Calculated properties

InTiPd2 in #225 was studied in DFT (r2SCAN), where its C11 equals 169 GPa, its C12 equals 153 GPa and its C44 equals 66.6 GPa.
Within r2SCAN+U shifted to the HSE06 gap, WUK2O6 in #139 is found to have an ordinary refractive index at 589 nm of 2.75 and an index of refraction along c at a wavelength of 589 nm of 2.32.
AlCrV4 in #12 was studied in DFT (r2SCAN), where its main component Vzz of the EFG tensor at Cr equals 1.96 ×10²¹ V/m², its asymmetry parameter η of the Cr EFG tensor equals 0.65, its absolute value of the nuclear quadrupole coupling constant of chromium equals 7.10 MHz, its Cr NQR frequency ν_NQR (highest line) equals 3.80 MHz, its main component Vzz of the EFG tensor at Al equals 0.30 ×10²¹ V/m² and its asymmetry parameter η of the Al EFG tensor equals 0.68.
Within r2SCAN + spin-orbit coupling, ordered Cs0.5Rb0.5BBr4 in #147 is found to have an electronic band gap at the r2SCAN+SOC level of 5.24 eV.